Simulation summary

compound & space group & method & formation energy [eV/atom] \\
\hline
CaCu$_2$GaSi & I4mm & PET-OMat-S (machine-learned potential) & -0.35 \\
Si$_2$CSn & Fmm2 & WC & 0.40 \\